First-principles data

a Ga dangling bond (backed by three N) with added Cl near the interface of SiO2 on the polar faces of GaN, 0.6 Å into the GaN from interface 1, the Ga face, (0001), of GaN against SiO2 by r2SCAN (remark: one site in one model; one charge is only metastable; a lower structure may be missing; the passivant also bonds to other atoms; the same calculation in HSE06 missed its lab check) -> thermodynamic charge-state transition energy (+2/+1) from the valence band top of GaN -0.74 eV
pristine monoclinic ZrO2(-111), surface Zr atom (bonded to 6 O, and to N of the adsorbate; 1.0 Å below the adsorbate-free surface's top heavy atom; one of 3 alike) beside intact adsorbed ZrCp(NMe2)3, θ = 0.75 nm⁻² by HSE06 ΔSCF on r2SCAN+rVV10 geometries (remark: its lab check passed, but had no case like this; its calibration, in a metal, may not carry over; less sure for a transition metal in a compound) -> Zr 3d5/2 BE (vs. E_vac of the adsorbate-free surface, one-point calibration to experiment) 186.75 eV
anatase TiO2 (space group I41/amd), Zn on Ti's site, charge -1, spin 1/2, about C2v symmetry, nucleus: O with 2 Ti at 2.07 Å and 1 Zn at 2.21 Å, with the most spin by HSE06 (remark: this charge is never the stable one) -> ¹⁷O A-tensor eigenvalue of smallest magnitude 81.2 MHz, ¹⁷O principal hyperfine coupling constant (middle by magnitude) 81.5 MHz, ¹⁷O principal hyperfine coupling constant (largest in magnitude) -312 MHz, core contribution to the ¹⁷O Fermi contact term 113 MHz
interstitial O near the interface of amorphous HfO2 on amorphous InGaZnO4, 1.1 Å into the amorphous HfO2 from interface 2, bonded to 1 Hf + 1 O + 1 Zn at charge +2, bonded to 3 Hf at charge -2 by HSE06 (remark: one site in one model) -> total spin magnetic moment (q = -2) 0.00 μ_B, O–Hf bond length, the shortest bond of the O atom, in charge state -2 2.027 Å, IAO atomic charge of O for the defect in charge state -2 -0.77 e